First-principles data

YZnPO (R-3m)
functional: r²SCAN
net magnetic moment: 0.00 μB per atom

hexagonal ZrNi4Be (P6/mmm)
functional: r²SCAN
volume: 11.9 Å³ per atom

tetragonal Be2CoS3 (I-4m2)
functional: r2SCANh
computed band gap: 2.34 eV

tetragonal Co2O(PO4) (I4_1/amd)
functional: r²SCAN
volume: 10.7 Å³ per atom